Calculations on Li3Pd2PtSi3Y3 in Cc with DFT (PBEsol) yield a hole mass (harmonic mean over directions) of 0.291 m_e and an energy relative to the Imm2 order of 0.010 meV/atom.
Calculations on As5B6Sb in Pm (biaxially strained by -3% in the (100) plane) with DFT (PBEsol) yield a hole mass (harmonic mean over directions) of 0.237 m_e, an energy relative to the unstrained cell of 28.46 meV/atom and a mean in-plane stress, positive in tension of -11.07 GPa.
Calculations on the strontium scandium oxide Sr2Sc2O5 in P4/mmm (constrained to the Sr2Lu2O5 lattice) with HISS (remark: doubtful) yield a hole mass (harmonic mean over directions) of 1.185 m_e.
With optB88-vdW, we obtain for Pb3O4 (red lead) in Pbam (biaxially strained by +0.5% in the (001) plane) a hole mass (harmonic mean over directions) of 0.784 m_e.
Calculations on SrSnO3 in Imma (+1% biaxial strain in the (100) plane) with LMBJ (remark: doubtful) yield a hole mass (harmonic mean over directions) of 1.924 m_e.
With r2SCAN meta-GGA, we obtain for RbMg4As3 in P4/mmm (on the lattice of RbMg4Sb3) a hole mass (harmonic mean over directions) of 0.801 m_e.
Calculations on the strontium calcium oxide Sr3CaO12 in C2 (+1.8% [010]/[001] shear strain) with DFT (PBEsol) yield a hole mass (harmonic mean over directions) of 2.157 m_e, an energy relative to the unstrained cell of 0.241 meV/atom and a shear stress of 0.313 GPa.
With HSE12s, we obtain for Cs3K3H4F2 in C2 (remark: doubtful) a hole mass (harmonic mean over directions) of 1.325 m_e.
With MN12-L, we obtain for the strontium bismuth iodide Sr2BiI in R-3m a hole mass (harmonic mean over directions) of 0.467 m_e.
With LAK, we obtain for the lithium chromium sulfide LiCrS2 in C2/m a hole mass (harmonic mean over directions) of 0.738 m_e and a largest spin moment on one atom of 2.876 μB. In the lab, LiCrS2 (P-3m1) shows an ordered moment of 2.26 μB (for Cr, powder neutron diffraction).
With rVV10, we obtain for C22H12S2 in P21 (+3% shear strain between [010] and [100]) (remark: doubtful: the cells may differ in a second way, such as a distortion that only some of them made, so their differences needn't come from the stated change) a hole mass (harmonic mean over directions) of 1.516 m_e and an energy relative to the unstrained cell of 0.620 meV/atom.
With r²SCAN+D4, we obtain for C2H6Zn in P21/c (P = 1 GPa) (remark: doubtful) a hole mass (harmonic mean over directions) of 1.997 m_e.
With rVV10, we obtain for C10H10O4Te2 in P-1 a hole mass (harmonic mean over directions) of 1.144 m_e, a shear modulus (Hill average) of 6.52 GPa, a Young's modulus (Hill average) of 17.46 GPa and a Poisson's ratio (Hill average) of 0.339.
With DFT (PBEsol), we obtain for the magnesium indium hafnium oxide MgIn2HfO6 in R-3 a hole mass (harmonic mean over directions) of 1.635 m_e, a Poisson's ratio (Hill average) of 0.273, a longitudinal speed of sound in a polycrystal of 5.749 km/s, a transverse speed of sound in a polycrystal of 3.213 km/s and an elastic Debye temperature of 460.6 K.
With HSE06 hybrid DFT, we obtain for Mg3S2Se in P-4m2 (remark: doubtful) a hole mass (harmonic mean over directions) of 1.096 m_e.
With r2SCAN meta-GGA, we obtain for Zr3TiO8 in P-43m (at 7.5 GPa) a hole mass (harmonic mean over directions) of 2.305 m_e.
With r2SCAN meta-GGA, we obtain for ZnTa2O6 (zinc tantalate) in C2 (under biaxial strain of +2.4% in the (001) plane, other dimensions fixed) a hole mass (harmonic mean over directions) of 2.029 m_e, an energy relative to the unstrained cell of 13.46 meV/atom and a mean in-plane stress, positive in tension of 7.349 GPa.
With DFT (PBEsol), we obtain for HfO2 (hafnium oxide) in Pmn21 (+2.25% [100]/[010] shear strain) (remark: doubtful) a hole mass (harmonic mean over directions) of 3.338 m_e.
With DFT-LDA, we obtain for C18H10Cl2O2Se2 in P-1 a hole mass (harmonic mean over directions) of 5.601 m_e.
Calculations on AgBiTe2 in I-42d with PBEsol+D3 yield a hole mass (harmonic mean over directions) of 0.575 m_e.
With HLE17, we obtain for the rubidium fluoride RbF5 in I41/amd (remark: doubtful) a hole mass (harmonic mean over directions) of 0.592 m_e.
With HLE17, we obtain for CaO (calcium oxide) (under biaxial strain of -3.6% in the (110) plane, other dimensions fixed) a hole mass (harmonic mean over directions) of 1.011 m_e.
Calculations on As2SSe2 in R-3m (+1.2% [11-20] uniaxial strain) with LAK (remark: doubtful) yield a hole mass (harmonic mean over directions) of 0.713 m_e.
Calculations on Al7As2P2Sb3 in R3m with DFT (PBEsol) yield a hole mass (harmonic mean over directions) of 0.272 m_e.